Calculated properties

Q: What does PET-OMat-S (machine-learned potential) give for GaTi₂Zn (P4/mmm) (+1.2% (001) biaxial strain)?
A: The volume is 15.7 Å³/atom.